Computed values

CHC adsorbed on Ni-terminated δ-Ni2Si(100) (axes b < a < c) precovered with 15.3 Si per nm², 1.05 nm² of surface per periodic cell by r²SCAN+rVV10//rev-vdW-DF2 (remark: the same calculation in rev-vdW-DF2 missed its lab check on clean surfaces) -> ΔE_form (ref. CH4(g) and H2(g)) 3.22 eV, coverage-induced change in adsorption energy from the clean surface (positive if weaker) -0.26 eV
H_i in a-In-Ga-Sn-O (In:Ga:Sn = 4:1:1), averaged across sites, EF at the CBM, relative to half the H2 energy by HSE06 (relaxed in HSE06) (remark: a learned potential made the glass; not checked against measurements; some of its traps are shallow in r2SCAN, and may ionise in a larger cell) -> defect formation energy E^f[X^q] for q = -1 0.79 eV
SiHI2 adsorbate on the Si-terminated (011) surface of IrSi (axis setting b < a < c) precovered with 8.3 I atoms per nm², 1.57 nm² of surface per periodic cell by rev-vdW-DF2 (remark: this method missed its lab check on clean surfaces; the layer rearranges into a higher form than its reference, and a lower one may exist; an adsorbed state may be short-lived) -> formation energy taking HI(g), SiH4(g) and H2(g) as reference states -0.63 eV, coverage-induced change in adsorption energy from the clean surface (positive if weaker) 2.83 eV
C2H5 adsorbed on the Rh(111) surface with 1.9 preadsorbed Cp ligands per nm², 1.57 nm² of surface per periodic cell by rev-vdW-DF2 (remark: this method missed its lab check on clean surfaces) -> ΔE_form (ref. CH4(g) and H2(g)) 0.98 eV